ScTe in P4/nmm, (110) surface, 14.1 Å film; r2SCAN meta-GGA; density of states within about 0.2 eV of the Fermi level 0.576 states/eV per atom
orthorhombic Ga$_3$Co$_2$Sr in Cmcm, nickel dopant on a cobalt site (NiCo), 1 out of 8; r2SCAN meta-GGA; lattice constant a 10.13 Å; lattice constant b 7.625 Å; lattice constant c 5.220 Å; mean distance from the doped site to its 8 nearest neighbours 2.491 Å; change in volume per atom 0.142 %
monoclinic magnesium sesquicarbide in P2$_1$/c, chlorine dopant on a carbon site (ClC) (2-fold site), 1 out of 18; SCAN (remark: doubtful); computed widest gap near the Fermi level 0.890 eV
β-platinum dioxide in Pnnm, (110) slab, 15.9 Å slab; r2SCAN meta-GGA; work function 7.02 eV
tetragonal Pd$_5$Se$_8$ in I$\bar{4}$m2, neutral vacancy on the selenium sublattice (VSe) (3-fold site), 26-atom supercell; r²SCAN+SOC; density of states within about 0.4 eV of the Fermi level 0.423 states/eV per atom
Sc4GeTe4 in C2/m; r2SCAN meta-GGA; volume 27.0 Å³/atom
monoclinic Y$_4$CTe$_2$ in C2/m; PET-OMAD-S (machine-learned potential); bulk modulus 67 GPa
monoclinic Mg$_5$CaSe$_6$ in C2/m, (010) slab, 11.7 Å slab; r2SCAN meta-GGA; computed smallest direct gap 1.613 eV
orthorhombic Rh$_5$Mo$_3$ in Amm2, neutral vacancy on the molybdenum sublattice (VMo) (site 3 of 3), 32-atom simulation cell, Mo-rich chemical potentials; DFT (PBEsol); formation energy 2.75 eV
trigonal Mg$_2$B in P$\bar{3}$m1, gallium dopant on a boron site (GaB), 1 out of 18; DFT (PBEsol); substitution energy 1.83 eV
Tl2PtCl4Br2 in I4/mmm, Sb substituting for Pt, 1 in 4; DD-PBE0; net spin moment of the cell 1 μB; largest spin moment on one atom 0.196 μB
Zn4STe3 in P1, neutral Te vacancy (site 1 of 3), 32-atom cell, from the pure elements; r2SCAN meta-GGA; formation energy 3.14 eV
SrPbCdO2Cl2 in Cm, Se substituting for Cl (next to 2 Cd and 2 Sr), 1 in 8; HISS; computed widest gap near the Fermi level 2.732 eV; computed gap between filled and empty levels 1.336 eV; net spin moment of the cell 1 μB; largest spin moment on one atom 0.526 μB
rhombohedral Bi$_2$AgRuO$_6$ in R3, neutral hydrogen at an interstitial site (H$_{\mathrm{i}}$), 30-atom supercell, elemental reference states; HSE06 hybrid DFT (remark: doubtful: it includes the strain energy of another functional's geometry); formation energy -0.89 eV
AuAg2SiSe4 in I-42m, (100) surface, 5.8 Å film; BEEF-vdW; density of states within about 0.2 eV of the Fermi level 0.851 states/eV per atom
tetragonal Mn$_2$ZrB$_2$ in I4/mmm; DFT (PBEsol) (remark: without LO-TO splitting); highest zone-center phonon frequency 578 cm-1